RPBE//rev-vdW-DF2 run on reaction H2O* + O* → 2 OH* on Mo(110) precovered with 10.7 O per nm², 1.12 nm² cell (remark: not checked against measurements; the layer rearranges into a lower form than its reference; the layer has a lower arrangement that the search missed) finished: reaction energy (each species adsorbed separately) = -0.25 eV
optB88-vdW//rev-vdW-DF2 run on CCHCH2CCCH2CH2CO* + O* -> CCHCHCCCH2CH2CO* + OH* on Ru (0001) (remark: not checked against measurements) finished: reaction energy (each species adsorbed separately) = 0.66 eV
optB88-vdW//r2SCAN+rVV10 run on amorphous Si3N4 with surface densities of 4.3 NH2 and 4.3 NH per nm², reaction [C2H2N3]* + MoCl5 → Cl* + [C2H2N3]MoCl4 at a full inhibitor layer of 1,2,4-triazole (bound by triazole + NH2* → C2H2N3* + NH3; 3.4 per nm²), 1.16 nm² cell (remark: not checked against measurements; its edge-sharing tetrahedra may be unusually reactive; one patch of a glass that a learned potential made; the slab has a lower form) finished: reaction energy (from the separated reactants to the adsorbed products) = -0.63 eV, reaction energy (from the separated reactants to the separated products) = 0.34 eV
optB88-vdW//r2SCAN+rVV10 run on bare copper(111), reaction [C4H9S]* + HfI4 → I* + [C4H9S]HfI3 at a full inhibitor layer of butanethiol (bound by BuSH → C4H9S* + ½ H2; 6.1 per nm²), 1.48 nm² cell (remark: not checked against measurements; a surface atom is drawn up, over an unknown barrier) finished: reaction energy (from the separated reactants to the adsorbed products) = 0.75 eV, reaction energy (from the separated reactants to the separated products) = 1.73 eV
RPBE//rev-vdW-DF2 run on reaction Al(N(CH3)2)2(EtCp)* → Al(N(CH3)2)2* + (EtCp)* on Al-terminated RuAl(100) (remark: this method puts whole depositions too far uphill) finished: reaction energy (each species adsorbed separately) = -0.29 eV
rev-vdW-DF2//r2SCAN+rVV10 run on a-Al2O3 slab with 7.2 surface OH per nm², reaction O-[C3H9Si]* + GaMe3 → O-GaMe2* + [C3H9Si]Me (GaMe3 = trimethylgallium) at a full inhibitor layer of (dimethylamino)trimethylsilane (bound by SiMe3(NMe2) + H* → SiC3H9* + C2H7N; 2.7 per nm²), less one molecule per cell,, 1.11 nm² cell (remark: not checked against measurements; one patch of a glass that a learned potential made; the slab has a lower form) finished: reaction energy (from the separated reactants to the adsorbed products) = 0.08 eV, reaction energy (from the separated reactants to the separated products) = 0.54 eV
r2SCAN+rVV10 run on amorphous TiO2 with 4.1 OH per nm², reaction MoCl5 → MoCl4* + Cl* at a full inhibitor layer of bis(dimethylamino)dimethylsilane (bound by SiMe2(NMe2)2 + H* → SiC4H12N* + C2H7N; 2.0 per nm²), less one molecule per cell,, 1.46 nm² cell (remark: not checked against measurements; a product has no bond to the surface, and might desorb; one patch of a glass that a learned potential made) finished: reaction energy (from the separated reactants to the adsorbed products) = -1.72 eV
RPBE//rev-vdW-DF2 run on the reaction Mo(CO)4* → Mo(CO)3* + CO* on Si-terminated tetragonal MoSi2(112) (remark: this method puts whole depositions too far uphill) finished: reaction energy (each species adsorbed separately) = -0.50 eV
r2SCAN+rVV10//rev-vdW-DF2 run on elementary step CH3C* → CH3* + C* on the Si-terminated (111) surface of C54-TiSi2 (remark: not checked against measurements; the surface itself rearranges) finished: reaction energy (each species adsorbed separately) = -0.09 eV
optB88-vdW//rev-vdW-DF2 run on reaction AlH(N(CH3)3)* → Al(N(CH3)3)* + H* on Al-terminated Al3Ti(110) (remark: this method puts whole depositions too far uphill) finished: reaction energy (each species adsorbed separately) = 0.19 eV
r2SCAN+rVV10//rev-vdW-DF2 run on the reaction OH* → H* + O* on Ni-terminated δ-Ni2Si(100) (axes b < a < c) (remark: not checked against measurements) finished: reaction energy (each species adsorbed separately) = 0.11 eV
HSE06-D3(BJ)//r2SCAN+rVV10 run on amorphous Si2N2O surface with 1.7 NH2/nm², 3.4 OH/nm² and 3.4 NH/nm², etch step (*NH)2(*O)SiF + HF(g) → (*NH)2SiF2 + *OH (HF breaking the Si-O back bond), at the Si that starts bonded to F at 1.59, O at 1.64, N at 1.69 and N at 1.71 Å, whose 1.64 Å bond breaks, 1.18 nm² cell (remark: not checked against measurements; its edge-sharing tetrahedra may be unusually reactive; one patch of a glass that a learned potential made; one site of one small amorphous model; the surface is metastable, as it has a lower form) finished: reaction energy (from the separated reactants to the product) = -0.61 eV